R-3m RbTmO2(10-14) on P42/mnm RuIn3(100)
functional: r2SCAN+rVV10 with HSE06 band edges
remark: 4f levels left out
VBO (RbTmO2 − RuIn3): -2.57 eV
CBO (RbTmO2 − RuIn3): 1.99 eV

ferroelectric orthorhombic HfO2(210)/Ti(0001) interface
functional: r2SCAN+rVV10
remark: an idealized interface; this method failed its lab check
relaxed-ion inverse interface capacitance: -0.8 m²/F
ΔEOT (relaxed ions): -0.3 Å

InGaSb2(001) [zincblende (100)]/InAs(100) heterojunction, fit 3
functional: r2SCAN+rVV10 with dielectric-dependent hybrid r2SCAN band edges
remark: not checked against measurements
VBO (InGaSb2 − InAs): 0.66 eV
CBO (InGaSb2 − InAs): 0.43 eV

AlSb(110)/HfS2(0001) interface
functional: r2SCAN+rVV10
work of separation per unit area: 0.20 J m-2
d_min (film–substrate): 3.46 Å
interface dipole (ID): -0.24 eV